* MgPb3O4 (I4mm), 2D form, 2 layers: r2SCAN (remark: doubtful) ionization potential 4.58 eV
* MgGeAs2 (Pna21), (010) surface, 12.6 Å film: PBE+D3(BJ) ionization potential 5.16 eV
* SnSiO4 (010) (Cmmm), 13.0 Å film: HSE06@PBE ionization potential 8.61 eV
* gallium monophosphide (0001) (R-3m), 6.3 Å film: r2SCAN+D3(BJ) ionization potential 4.72 eV [expt.: GaP (F-43m): ionisation energy 6.01 eV]
* magnesium monoxide (100) (P4_2/mnm), 13.9 Å film: AM05 ionization potential 5.19 eV [expt.: MgO (rock-salt, Fm-3m): ionisation energy 6.7 eV ((100) face)]
* In2Al3P4As (100) (Imm2), 4.0 Å film: PBE ionization potential 5.93 eV
* In2TeS (100) (Pmn2_1), 6.3 Å film: RPBE ionization potential 4.82 eV
* CuPt-ordered InGaP2 (R3m), (11-20) surface, 6.0 Å film: HSE06@PBE ionization potential 5.68 eV